Calculated properties

NaTaOCl4 [C2, #5] by the RPA on parting layers (on PBEsol's orbitals, with r2SCAN+rVV10's spacing and relaxation) -> ACFDT-RPA exfoliation energy E_exf 10.1 meV/Å^2
CdF2·2H2O [I-4m2, #119] by the RPA on parting layers (on PBEsol's orbitals, with r2SCAN+rVV10's spacing and relaxation) -> ACFDT-RPA exfoliation energy E_exf 82.4 meV/Å^2
CuGa2O3(OH) [Pmn2_1, #31] by the RPA on parting layers (on PBEsol's orbitals, with r2SCAN+D4's spacing and relaxation) -> ACFDT-RPA exfoliation energy E_exf 72.7 meV/Å^2
Si2S3Cl2 [C2/m, #12] by the RPA on parting layers (on PBEsol's orbitals, with optB86b-vdW's spacing and relaxation) -> ACFDT-RPA exfoliation energy E_exf 8.8 meV/Å^2
CdSnBr4 [C2/m] by the RPA on parting layers (on PBEsol's orbitals, with r2SCAN+rVV10's spacing and relaxation) -> ACFDT-RPA exfoliation energy E_exf 10.3 meV/Å^2
GaTeI [P3m1, #156] by the RPA on parting layers (on PBEsol's orbitals, with r2SCAN+D4's spacing and relaxation) -> ACFDT-RPA exfoliation energy E_exf 13.4 meV/Å^2
SrSnF4 [P4/nmm] by the RPA on parting layers (on PBEsol's orbitals, with r2SCAN+rVV10's spacing and relaxation) -> ACFDT-RPA exfoliation energy E_exf 11.3 meV/Å^2
2H-tungsten disulfide [P6_3/mmc, #194] by the RPA on parting layers (on PBEsol's orbitals, with r2SCAN+rVV10's spacing and relaxation) -> ACFDT-RPA exfoliation energy E_exf 21.3 meV/Å^2
Sn2TeSe [P2_1/c, #14] by the RPA on parting layers (on PBEsol's orbitals, with r2SCAN+rVV10's spacing and relaxation) -> ACFDT-RPA exfoliation energy E_exf 29.0 meV/Å^2